DFT results

MgZnS2 (P3m1), 3 + 3 superlattice by r2SCAN → bulk modulus 68 GPa